Computed values

Calculations on SnCl$_2$F [No. 139] (at a pressure of 6 GPa) with MVS yield a computed smallest direct gap of 2.014 eV. With r²SCAN, we obtain for YPt$_2$B$_2$C [No. 139] (uniaxial strain ∥ [001]: +1%) a mean transverse strain of -0.250 %.